First-principles data

1. CF3C(O)CC(CF)O on θ-CuAl2(101), Al/Cu termination: rev-vdW-DF2 longest C-F bond length within the adsorbate 1.44 Å